r²SCAN+rVV10 predicts that ReIn6Se7 (space group P1) (middle dopant–dopant configuration) has a theoretical largest gap near EF of 0.295 eV and a theoretical HOMO-LUMO energy gap ΔEHL of 0.295 eV. evGW0@r²SCAN predicts that Co3C2Se2O10 (space group C2/m) has a theoretical largest gap near EF of 3.474 eV and a theoretical HOMO-LUMO energy gap ΔEHL of 3.474 eV. PET-OMat-S+D3(BJ) (machine-learned potential) gives AlB2PAs2 (space group Imm2) (remark: without LO-TO splitting) a highest phonon wavenumber at q = 0 (without LO–TO splitting) of 719 1/cm. r²SCAN gives a Bi-on-Cu substitution in copper monoxide (space group P42/mmc) (sublattice concentration 1/16) a density of states N(E) averaged over approximately EF ± 0.4 eV of 0.543 states/eV per atom. rVV10 gives a sheet of Ta5Te2 (space group I4/mmm) (1 layer) a work function of 4.0 eV. PET-OMat-S (machine-learned potential) gives the (10-11) surface of Zn2MgN2 (space group P-3m1) (12.8 Å thin film) a surface energy per unit area of 0.9 J/m². PET-OMat-S (machine-learned potential) gives ordered Mg2Si0.5Ge0.5 (space group P4/mmm) a K0 of 60 GPa. r²SCAN gives the (100) surface of In2Ni4Sr (space group I4/mcm) (7.8 Å thin film) a work function of 4.3 eV. r²SCAN predicts that the (11-20) surface of Ni2Co3Fe (space group P3m1) (7.4 Å thin film) has a magnetic moment of 1.7 Bohr magnetons per atom. r²SCAN predicts that CaNbIr2Al (space group I-4m2) has a V/N of 19 Å^3/atom. PBEsol gives the (10-10) surface of NiTaSi (space group P-62m) (21.2 Å thin film) a work function of 4.0 eV. HSE06+D3(BJ) gives a sheet of AuI (space group C2/m) (4 layers) a theoretical electronic band gap of 2.2 eV.